Simulation summary

Task: estimate the r2SCAN+rVV10 result for one adsorbed Os atom on the bare (100) surface of MgO (remark: functionals disagree on its spin).
Answer: distance to the nearest O atom (at its lowest site) 2.04 Å, height above the clean surface's outermost atom (at its lowest site) 2.09 Å, Bader charge (at its lowest site) -0.25 e and magnitude of its Hirshfeld spin moment (at its lowest site) 3.66 μB